First-principles data

Task: estimate the r2SCAN+rVV10 result for the reaction HfCl4 → HfCl3* + Cl* on bare amorphous Al2O3 (1.11 nm² cell) (remark: one patch of a glass that a learned potential made).
Answer: Bader atomic charge of the Al atom taking part in the reaction, at the transition state 2.57 e, Bader atomic charge of the O atom taking part in the reaction, at the transition state -1.66 e, Bader atomic charge of the Hf atom taking part in the reaction, at the transition state 2.53 e and Bader atomic charge of the Cl atom taking part in the reaction, at the transition state -0.67 e

Task: estimate the HSE06 (relaxed in HSE06) result for interstitial F in amorphous In-Ga-Zn oxide (In:Ga:Zn = 5:1:3) (at a site where it rests at charge -1 as a fluoride ion, with F bonded to In at 2.17 Å, Zn at 2.20 Å, Zn at 2.23 Å, Fermi level at the conduction band minimum, against ½F2) (remark: a learned potential made the glass; not checked against measurements; one site in one model).
Answer: E_form, charge state -1 -2.75 eV

Task: estimate the LAK result for Au3 Ge1 Sr1 in P4/nmm, no. 129 (r2SCAN-optimized geometry).
Answer: average Fermi velocity 7.70 ×10⁵ m/s

Q: What does r2SCAN-D4//ωB97X-D3(BJ) give for the bimolecular gas-phase O-transfer step from MoCl4 + N2O to MoOCl4 + N2 (remark: the same calculation in ωB97M-V missed its lab check on activation energies)?
A: The enthalpy barrier at 298 K with respect to the free reactants on the triplet potential energy surface is 104.3 kJ mol⁻¹.